Mg2In3Sn [Fmmm]
functional: r2SCAN
λ at the reflectance dip: 420 nm
reflectance at the local minimum of the reflection spectrum: 73 %

Ag$_{2}$MnTeO$_{6}$ [R3, No. 146]
functional: r²SCAN+U
electron effective mass in the ab plane: 0.57 m_e
electron effective mass along c: 0.93 m_e

PrNiO3 [Pnma]
functional: r²SCAN+U
plasma frequency ω$_{p}$: 2.76 eV
root-mean-square Fermi velocity: 5.12 ×10⁵ m/s
resistivity–mean free path product (ρλ): 35.5 ×10⁻¹⁶ Ω m²
minimum plasma frequency: 2.68 eV
max. plasma freq.: 2.84 eV
ρ × λ (best axis): 34.1 ×10⁻¹⁶ Ω m²

FeIr$_{5}$ [P4/mmm, No. 123]
functional: r2SCAN
Bader partial charge averaged over Fe sites: 0.72 e
Bader partial charge averaged over Ir sites: -0.14 e

Ba$_{3}$PbSn$_{2}$O$_{9}$ [P$\bar{3}$m1, No. 164]
functional: r2SCAN
in-plane (ab) hole effective mass: 2.0 m_e
c-axis hole effective mass: 2.1 m_e

Y$_{7}$RuI$_{12}$ [R$\bar{3}$, No. 148]
functional: r²SCAN+rVV10
zz component of the Ru electric-field-gradient tensor in its principal axis system: 13.4 ×10²¹ V/m²
Ru quadrupolar asymmetry parameter η$_{Q}$: 0.00
unsigned quadrupole coupling constant (QCC) of Ru: 149 MHz
highest Ru NQR frequency: 44.8 MHz

Tl$_{2}$MnNp$_{2}$Se$_{6}$ [C2/m, No. 12]
functional: r²SCAN+rVV10
mean Bader atomic volume of thallium: 31.9 Å^3
mean Bader atomic volume of manganese: 13.2 Å^3
mean Bader atomic volume of neptunium: 20.2 Å^3
mean Bader atomic volume of selenium: 33.8 Å^3

CuAu3 [I4/mmm]
functional: r2SCAN
R(450 nm): 46 %
R(550 nm): 60 %
R(633 nm): 71 %
R(650 nm): 75 %